Simulation summary

Within r2SCAN, Zr9C in P63/mmc is found to have a density ρ of 6.38 g/cc, a ΔE vs. competing phases of 28 meV/atom, an E_coh of 6.08 eV atom⁻¹ and a total density of states (TDOS) at E_F of 0.68 per eV per atom. VFeP in Pnma was studied in r2SCAN, where its density ρ equals 6.77 g/cc, its ΔE vs. competing phases equals -75 meV/atom, its E_coh equals 4.95 eV atom⁻¹ and its total density of states (TDOS) at E_F equals 0.24 per eV per atom. Cs5AgS2 in P21/c was studied in r2SCAN, where its density ρ equals 3.86 g/cc, its ΔE vs. competing phases equals 39 meV/atom and its E_coh equals 2.41 eV atom⁻¹. SrWBS5 in C2/m was studied in r2SCAN, where its density ρ equals 4.18 g/cc, its ΔE vs. competing phases equals 204 meV/atom and its E_coh equals 4.77 eV atom⁻¹. CoNi2Ge2 in Pnma was studied in r2SCAN, where its density ρ equals 8.63 g/cc, its ΔE vs. competing phases equals 11 meV/atom, its E_coh equals 4.56 eV atom⁻¹ and its total density of states (TDOS) at E_F equals 0.41 per eV per atom. Mo3Ge2 in P4132 was studied in r2SCAN, where its density ρ equals 9.37 g/cc, its ΔE vs. competing phases equals 465 meV/atom, its E_coh equals 4.62 eV atom⁻¹ and its total density of states (TDOS) at E_F equals 1.01 per eV per atom. Within r²SCAN+rVV10, HgBeSe2 in Pca21 is found to have a density ρ of 6.92 g/cc, a ΔE vs. competing phases of 32 meV/atom and an E_coh of 3.07 eV atom⁻¹. Cu2NiWS6 in P63/mmc was studied in r²SCAN+rVV10, where its density ρ equals 5.67 g/cc, its ΔE vs. competing phases equals 171 meV/atom, its E_coh equals 4.36 eV atom⁻¹ and its total density of states (TDOS) at E_F equals 0.18 per eV per atom. Within r2SCAN, SrHfPtAu2 in P21/m is found to have a density ρ of 12.90 g/cc, a ΔE vs. competing phases of 57 meV/atom, an E_coh of 5.04 eV atom⁻¹ and a total density of states (TDOS) at E_F of 0.39 per eV per atom. Zr2RuIrB4 in Pmn21 was studied in r2SCAN, where its density ρ equals 9.34 g/cc, its ΔE vs. competing phases equals 82 meV/atom, its E_coh equals 6.99 eV atom⁻¹ and its total density of states (TDOS) at E_F equals 0.35 per eV per atom. Within r2SCAN, Mn2CoZn in P4mm is found to have a density ρ of 7.46 g/cc, a ΔE vs. competing phases of 77 meV/atom, an E_coh of 3.27 eV atom⁻¹ and a total density of states (TDOS) at E_F of 0.35 per eV per atom. Within r²SCAN+rVV10, TiGeO3 in R-3 is found to have a density ρ of 4.06 g/cc, a ΔE vs. competing phases of 115 meV/atom and an E_coh of 5.99 eV atom⁻¹. Cu2Ni3S4 in P-1 was studied in r²SCAN+rVV10, where its density ρ equals 5.19 g/cc, its ΔE vs. competing phases equals 23 meV/atom, its E_coh equals 4.31 eV atom⁻¹ and its total density of states (TDOS) at E_F equals 0.49 per eV per atom. Ge2TeO6 in P-31m was studied in r2SCAN, where its density ρ equals 6.22 g/cc, its ΔE vs. competing phases equals 114 meV/atom and its E_coh equals 4.46 eV atom⁻¹. PdTe4 in P4/mmm was studied in r²SCAN+rVV10, where its density ρ equals 7.22 g/cc, its ΔE vs. competing phases equals 255 meV/atom, its E_coh equals 2.85 eV atom⁻¹ and its total density of states (TDOS) at E_F equals 0.57 per eV per atom. Within r2SCAN, CsSr4YAs4 in P2/m is found to have a density ρ of 3.96 g/cc, a ΔE vs. competing phases of 102 meV/atom and an E_coh of 3.58 eV atom⁻¹. Within r2SCAN, TaB6 in R-3m is found to have a density ρ of 7.08 g/cc, a ΔE vs. competing phases of 76 meV/atom, an E_coh of 6.71 eV atom⁻¹ and a total density of states (TDOS) at E_F of 0.08 per eV per atom. RuSe2 in Pnnm (no spin) was studied in r²SCAN+rVV10, where its density ρ equals 7.87 g/cc and its E_coh equals 4.56 eV atom⁻¹. Measurements on RuSe2 (Pa-3) find a cohesive energy of 4.59 eV per atom (heats of formation). Measurements on RuSe2 (pyrite, Pa-3) find a density of 8.25 g/cm³. Within r2SCAN, Sc4Si in P-1 is found to have a density ρ of 3.08 g/cc, a ΔE vs. competing phases of 93 meV/atom, an E_coh of 4.49 eV atom⁻¹ and a total density of states (TDOS) at E_F of 0.67 per eV per atom. AuRhO2 in R-3m was studied in r2SCAN, where its density ρ equals 10.85 g/cc, its ΔE vs. competing phases equals 57 meV/atom and its E_coh equals 4.30 eV atom⁻¹. TbSn3Bi5 in P2/m was studied in r²SCAN+rVV10, where its density ρ equals 9.32 g/cc, its ΔE vs. competing phases equals 52 meV/atom and its total density of states (TDOS) at E_F equals 0.31 per eV per atom. Sr3La2Sb4 in R3 was studied in r2SCAN, where its density ρ equals 5.32 g/cc, its ΔE vs. competing phases equals 65 meV/atom and its E_coh equals 3.94 eV atom⁻¹. MgVO2 in C2/m was studied in r²SCAN+U, where its density ρ equals 4.59 g/cc and its ΔE vs. competing phases equals 44 meV/atom. ScAlNb2Te6 in P-1 was studied in r²SCAN+rVV10, where its density ρ equals 5.94 g/cc, its ΔE vs. competing phases equals 116 meV/atom, its E_coh equals 4.32 eV atom⁻¹ and its total density of states (TDOS) at E_F equals 0.09 per eV per atom.